Calculated properties

Formula, System, Theory, Remark, Result
a-In-Zn-O (cation ratio In:Zn = 5:1), "O atom (bonded to 3 In; 3.11 Å from the defect) at an O vacancy holding two H (charge 0; as two H on metals; the missing O was bonded to 2 In and 1 Zn; nearest metals Zn at 1.9 Å, In at 2.2 Å, In at 2.4 Å, Zn at 3.2 Å and In at 3.4 Å)", DFT (r2SCAN), such values missed their lab check; a learned potential made the glass; the structure isn't a minimum in HSE06, ¹⁷O quadrupolar coupling constant C_Q 4.10 MHz; asymmetry parameter η of the electric field gradient tensor 0.56
"amorphous mixed oxide of indium, gallium and zinc in the atomic proportions 1:1:4", "O atom (bonded to 1 In, 1 Ga and 2 Zn at 1.86 to 2.40 Å), quenched, defect-free, sample ID 6", r2SCAN with semicore states, such values missed their lab check; a learned potential made the glass, ¹⁷O quadrupolar coupling constant C_Q -3.31 MHz
amorphous In-Ga-Zn oxide (In:Ga:Zn = 2:3:1), "O atom (bonded to 1 In and 2 Ga; 3.51 Å from the defect) at an O vacancy (charge 0; the missing O was bonded to 1 In and 2 Ga; nearest metals Ga at 1.7 Å, Ga at 1.8 Å, In at 2.6 Å, In at 3.2 Å and Zn at 3.5 Å)", HSE06 on r2SCAN geometries, such values missed their lab check; a learned potential made the glass, ¹⁷O quadrupolar coupling constant C_Q 4.92 MHz
a-In-Ga-O (cation ratio In:Ga = 2:1), "O atom (bonded to 2 In and 1 Ga; 2.79 Å from the defect) at interstitial H (charge -1; as a hydroxyl; nearest metals Ga at 2.3 Å, Ga at 2.4 Å, In at 2.6 Å, In at 2.8 Å and Ga at 3.0 Å)", DFT (r2SCAN), "such values missed their lab check; a learned potential made the glass; it may ionize in a larger cell; metals trap two of the electrons, and in HSE06 such forms are almost never as stable as charge +1; includes a lasting rearrangement of the glass", ¹⁷O quadrupolar coupling constant C_Q 5.41 MHz; asymmetry parameter η of the electric field gradient tensor 0.54
amorphous In-Ga-Zn oxide (In:Ga:Zn = 1:3:6), "O atom (bonded to 1 In, 1 Ga and 2 Zn; 3.37 Å from the defect) at an O vacancy (charge +2; the missing O was bonded to 2 Ga and 1 Zn; nearest metals Ga at 2.0 Å, Zn at 2.5 Å, Zn at 3.1 Å, Ga at 3.2 Å and Zn at 3.4 Å)", HSE06 on r2SCAN geometries, such values missed their lab check; a learned potential made the glass; includes a lasting rearrangement of the glass, ¹⁷O quadrupolar coupling constant C_Q -3.72 MHz
amorphous In-Ga-Zn oxide (In:Ga:Zn = 1:2:1), "O atom (bonded to 1 In and 2 Ga; 3.56 Å from the defect) at interstitial H (charge -1; as a hydroxyl; nearest metals Ga at 2.3 Å, Ga at 2.4 Å, In at 2.5 Å, Ga at 2.6 Å and In at 2.9 Å)", HSE06 on r2SCAN geometries, "such values missed their lab check; a learned potential made the glass; metals trap two of the electrons, and in HSE06 such forms are almost never as stable as charge +1; includes a lasting rearrangement of the glass", ¹⁷O quadrupolar coupling constant C_Q 6.11 MHz
a-In-Ga-O (cation ratio In:Ga = 3:1), "O atom (bonded to 1 In and 2 Ga; 3.08 Å from the defect) at interstitial H (charge -1; as H on metal; nearest metals In at 1.9 Å, In at 2.0 Å, Ga at 2.7 Å, In at 3.2 Å and In at 3.2 Å)", DFT (r2SCAN), "such values missed their lab check; a learned potential made the glass; usually not the lowest form at this charge; includes a lasting rearrangement of the glass; the sign means little, as η is near 1", ¹⁷O quadrupolar coupling constant C_Q -4.49 MHz; asymmetry parameter η of the electric field gradient tensor 0.90
a-Ga-Zn-O (cation ratio Ga:Zn = 2:1), "O atom (bonded to 2 Ga and 1 Zn at 1.86 to 1.92 Å), quenched, defect-free, sample ID 5", r2SCAN with semicore states, such values missed their lab check; a learned potential made the glass, ¹⁷O quadrupolar coupling constant C_Q 2.63 MHz